Computed values

crystal & space group & case & method & remark & isotropic ¹³⁹La hyperfine coupling a [MHz] & axial ¹³⁹La hyperfine coupling b (A∥ = a + 2b) [MHz] \\
\hline
hexagonal La$_2$O$_3$ & P$\bar{3}$m1, no. 164 & N incorporated on the O sublattice neighboring N incorporated on the O sublattice ($\mathrm{N_{O}}$–$\mathrm{N_{O}}$), charge -1, spin 1/2, on the O site with 6 La at a mean 2.73 Å and the O site with 4 La at a mean 2.39 Å, about Cs symmetry, nucleus: La with 2 N at 2.34 to 2.78 Å and 5 O at 2.37 to 2.83 Å, 2.78 Å from the atom with the most spin, mean of 2 alike & r2SCAN on HSE06 geometries & this charge is never the stable one; the isotropic part lacks core polarization & -0.61 & 9.58 \\